Task: estimate the HSE06 hybrid DFT result for the Ag8Al (001) surface (I4/mmm, #139) (4.1 Å thin film) (remark: doubtful: the k-mesh, or the interpolation on it, may be too coarse).
Answer: average DOS within approximately ±0.2 eV of the Fermi level 0.196 states/eV per atom

Q: What does DFT (PBEsol) give for the NbMo (110) surface (Pm-3m, #221) (6.8 Å thin film)?
A: The average DOS within approximately ±0.2 eV of the Fermi level is 1.152 states/eV per atom.

Q: What does r2SCAN meta-GGA give for a (11-20) film of Ag3Al (about 9 Å thick, with Zn for the outermost Ag) (remark: doubtful)?
A: The average DOS within approximately ±0.2 eV of the Fermi level is 0.191 states/eV per atom.

Q: What does r2SCAN meta-GGA give for the Sc5AuAl4 (110) surface (P4/mmm, #123) (4.8 Å thin film)?
A: The average DOS within approximately ±0.2 eV of the Fermi level is 0.846 states/eV per atom.

Task: estimate the r2SCAN meta-GGA result for the Nb8Au (110) surface (I4/mmm, #139) (13.7 Å thin film).
Answer: average DOS within approximately ±0.2 eV of the Fermi level 1.092 states/eV per atom

Task: estimate the rVV10 result for Hf3Se4Te2 (C2/m, #12).
Answer: average DOS within approximately ±0.2 eV of the Fermi level 0.110 states/eV per atom, Hill-averaged shear modulus GH 20.14 GPa, Young's modulus E in the Hill approximation 49.69 GPa and Hill-averaged Poisson ratio 0.234

Q: What does r2SCAN meta-GGA give for the IrRhCoNi (11-20) surface (R3m, #160) (5.3 Å thin film)?
A: The average DOS within approximately ±0.2 eV of the Fermi level is 1.170 states/eV per atom, the spin polarization near the Fermi level is -28.12 % and the largest on-site spin moment is 2.217 Bohr magnetons.

Q: What does optB88-vdW give for the HfMoN (100) surface (P4/nmm, #129) (9.5 Å thin film)?
A: The average DOS within approximately ±0.2 eV of the Fermi level is 0.623 states/eV per atom.

Task: estimate the HSE06 hybrid DFT result for the (110) surface of HfIrCoIn (F-43m) (6.7 Å film).
Answer: average DOS within approximately ±0.2 eV of the Fermi level 0.341 states/eV per atom, spin polarization near the Fermi level -5.90 % and largest on-site spin moment 1.718 Bohr magnetons

Task: estimate the DFT (PBEsol) result for the (11-20) surface of TiMnSb (P63/mmc) (6.7 Å film) (remark: doubtful).
Answer: average DOS within approximately ±0.2 eV of the Fermi level 0.947 states/eV per atom, spin polarization near the Fermi level -29.58 % and largest on-site spin moment 3.358 Bohr magnetons

Task: estimate the DFT (PBEsol) result for the (100) surface of MgIn2Ga2 (P4/mbm) (3.6 Å film).
Answer: average DOS within approximately ±0.2 eV of the Fermi level 0.640 states/eV per atom

Task: estimate the DFT (PBEsol) result for a (10-11) film of Y2C (~9 Å thick).
Answer: average DOS within approximately ±0.2 eV of the Fermi level 1.039 states/eV per atom

Q: What does optB86b-vdW give for a (100) film of IrSn4 (~13 Å thick) (remark: doubtful)?
A: The average DOS within approximately ±0.2 eV of the Fermi level is 0.552 states/eV per atom.

Task: estimate the r2SCAN+rVV10+SOC result for the Hf6MoAl (100) surface (I4/mmm, #139) (11.3 Å thin film).
Answer: average DOS within approximately ±0.2 eV of the Fermi level 0.859 states/eV per atom

Q: What does HSE06 hybrid DFT give for the LaYInGa (110) surface (P4mm, #99) (10.4 Å thin film)?
A: The average DOS within approximately ±0.2 eV of the Fermi level is 0.589 states/eV per atom.

Task: estimate the HSE06 hybrid DFT result for the CaRuRhC2 (100) surface (I-4m2, #119) (11.1 Å thin film).
Answer: average DOS within approximately ±0.2 eV of the Fermi level 0.193 states/eV per atom